Calculated properties

Within CCSD(T)//ωB97X-D3(BJ), the gas-phase dissociative electron attachment e⁻ + Al(iBu)Cl2 → Al(iBu)Cl + Cl⁻ (remark: not checked against measurements) is found to have a thermochemical threshold at 0 K of 1.58 eV. RhSi growth on the Si-terminated (011) surface of MnP-type RhSi (lattice parameters b < a < c) by thermal ALD with Rh(CH2CHCH2)(CO)2 first and SiH3Cl second (doses: 10 Pa for 2 s then 100 Pa for 10 s, with 5 s purges) was studied in a mean-field microkinetic model on optB88-vdW//rev-vdW-DF2 (worse than guessing on published processes) (remark: this model missed its lab check; growth from the precursor alone may be false; the model has no sink for the precursor's carbon, so any that stays limits growth; some by-products' volatility is assumed; no growth of RhSi, with solid SiC favoured; that may be false, as this functional puts deposition too far uphill; not yet steady), where its net GPC (Rh, 100 °C) equals 0.00 atoms/nm² and its net GPC (Si, 100 °C) equals 0.0052 atoms/nm². Within r²SCAN, B segregated at the Σ5 (210)[001] symmetric tilt grain boundary in bcc Mo (one solute atom per 0.89 nm²) (remark: only its sign was checked against measurements) is found to have a change in Griffith work of interfacial separation per solute atom (Rice-Wang, negative if embrittling), solute kept at the site where cleavage finds it of 0.26 eV and an areal change in separation energy caused by the solute, with no solute rearrangement to other sites on the fracture surface of 0.05 J/m^2. The reaction [C5H7O2]* + Ru(PhEt)(Et-chd) → [C5H7O2]Ru(PhEt)* + Et-chd (Ru(PhEt)(Et-chd) = (1-ethyl-1,4-cyclohexadiene)(ethylbenzene)ruthenium) at a full inhibitor layer of acetylacetone (enol) (bound by Hacac + NH2* → C5H7O2* + NH3; 3.4 per nm²) on amorphous Si3N4 surface with 4.3 NH2 nm⁻² and 4.3 NH nm⁻² (1.16 nm² cell, gas at 10 Pa) was studied in transition-state theory on r2SCAN+rVV10 (remark: not checked against measurements; crowded by its periodic images; from a constrained structure, not a true saddle; its edge-sharing tetrahedra may be unusually reactive; one patch of a glass that a learned potential made; the products lie above the transition state; the slab has a lower form; with estimated vibrations), where its activation energy of the reaction from the adsorbed state, from the local Arrhenius slope at 250 °C equals 2.21 eV, its log10(ν / s⁻¹) of the reaction out of the adsorbed state at 250 °C equals 15.5 and its base-10 logarithm of the unimolecular rate constant from the adsorbed state in s⁻¹ at 250 °C equals -5.8. The reaction Si-N + H2O → Si-OH + H-N of one molecule with one Si-N bond in a-SiOCN (11 at.% H, Si40O40N18C10H14 supercell) (at one 1.68 Å bond picked for a low transition state, with the attacked Si bonded to 3 O and 1 N, and the leaving N to 1 H and 2 Si at angles of 118° and 125° to the bond, with the molecule beside it, before it reacts) was studied in r2SCAN+rVV10 (remark: the glass is a bond-switching model), where its Bader charge on Si at the site of attack equals 3.22 e, its q_Bader(leaving N) equals -2.00 e, its QTAIM charge of the molecule's O atom equals -1.29 e and its Bader charge of the transferred hydrogen equals 0.64 e. Within rev-vdW-DF2, the reaction Ti(CH3CH(CH3)O)4(NH3)* → Ti(CH3CH(CH3)O)3(NH3)* + CH3CH(CH3)O* on N/Ti-terminated TiN(100) is found to have a Ti-O bond length in the transition state (breaking bond) of 3.65 Å, an imaginary frequency of the transition state (magnitude, rigid slab) of 49 cm^-1, a net adsorbate charge at the transition state from Bader analysis of -0.88 e and a ZPE correction to Ea,fwd of -0.07 eV. the gas-phase protolysis NiCp2 + N2H4 → Ni(NH2NH)Cp + CpH was studied in ωB97X-D3(BJ), where its r_Ni–N (new bond in product 1) equals 1.85 Å, its MBO(Ni–N) for the new bond in the first product equals 1.48, its Hirshfeld atomic charge of nickel in product 1 equals 0.10 e, its distance between the newly bonded H and C atoms in the second product equals 1.11 Å and its MBO of the newly formed H–C bond in product 2 equals 0.92. gaseous Cu(thd) (name: (2,2,6,6-tetramethyl-3,5-heptanedionato)copper) was studied in ωB97M-V//ωB97X-D3(BJ), where its Cu 4s component of the MO hosting the attached electron after geometry relaxation of the anion equals 78 %, its excess-electron MO fraction outside the free atoms' occupied AO shells (optimized anion) equals 14 % and its root-mean-square (RMS) radius of the orbital occupied by the extra electron in the geometry-optimized anion equals 2.3 Å. Within r2SCAN+rVV10, single Pt atom on free-standing monolayer 1H-WSe2 with one Se of the top layer substituted by O (at the transition state for passing through) is found to have a signed height from the midplane of the layer, positive above of -0.32 Å, a Bader effective charge of Pt, positive for electron loss of -0.35 e, a m_Hirshfeld(Pt) of 0.00 μ_B, a total magnetic moment of 0 μ_B, a minimum Pt–Se distance of 2.42 Å and a minimum Pt–W distance of 2.49 Å. the second intermediate in the aqueous cleavage of the Ge-O bond of Ge(OH)F2-OGe(OH)3 (a cluster model of GeO2) by HF with H3O⁺ (3 further explicit waters, etchant at 1 mol/L, its parts already together, associative path; at this point: adduct) was studied in B3LYP-D4/C-PCM, where its d(Ge–O) for the bond to the leaving group equals 1.897 Å. ZrP (Fm-3m) (r2SCAN structure) was studied in HSE06, where its ballistic conductance per unit area across the (001) plane equals 0.693 ×10¹⁵ S/m², its ballistic conductance per unit area across the (110) plane equals 0.790 ×10¹⁵ S/m² and its ballistic conductance per unit area across the (111) plane equals 0.838 ×10¹⁵ S/m². Ba-doped tetragonal (P42/nmc) Hf0.5Zr0.5O2 with Ba on 3.12% of cation sites and compensating vacancies on 1.56% of O sites (clamped to the polar phase's (111) plane at +3% biaxial strain, in its own lowest orientation, one quasi-random Zr16Hf15BaO63 cell) was studied in r²SCAN (remark: not checked against measurements; the tetragonal cell is distorted, and is tetragonal only on average), where its mean optical dielectric constant equals 4.83. Within LDA, a one-monolayer-thick SnS nanosheet adopting the SnS structure type (in a form with no polar shift, on its own relaxed lattice) (remark: not checked against measurements) is found to have a ΔE vs. the polar structure of 0.58 meV per 4-atom cell. The band of the O-H stretch of weakly hydrogen-bonded OH bonded to Si (one mode per cell) at the reacting site before the step O-H* + HfCl4 → O-HfCl3* + HCl on a-SiO2 surface at a coverage of 4.1 OH/nm² (1.5 nm² cell) was studied in PBEsol (remark: not checked against measurements; one small patch, and a learned potential made the glass), where its surface-normal component of the infrared intensity per cell equals 18 km/mol. A vacancy on As's site in zinc-blende GaAs (F-43m) (charge +3, no free-carrier scattering, 1e20 defects/cm³) was studied in PBEsol (partly with r2SCAN force constants) + T-matrix and Boltzmann transport (remark: the same calculation in r2SCAN missed its lab check on dopants that give free carriers; the defect's scattering is probably a little low; a lower structure may have been missed; this charge state may not be the stable one), where its reduction in lattice thermal conductivity at room temperature equals 61 % and its excess thermal resistivity at room temperature equals 44 m K/kW. The reaction Ru(dmbd)(CO)3 → Ru(dmbd)(CO)2* + CO* (Ru(dmbd)(CO)3 = tricarbonyl(2,3-dimethylbutadiene)ruthenium) at a full inhibitor layer of pyridine (bound by pyridine → C5H4N* + ½ H2; 4.7 per nm²) on bare Cu(111) (1.48 nm² cell, gas at 10 Pa) was studied in transition-state theory on r2SCAN+rVV10 (remark: not checked against measurements; from a constrained structure, not a true saddle; with estimated vibrations), where its log10(ν / s⁻¹) of the reaction out of the adsorbed state at 250 °C equals 11.1 and its base-10 logarithm of the unimolecular rate constant from the adsorbed state in s⁻¹ at 250 °C equals -22.9.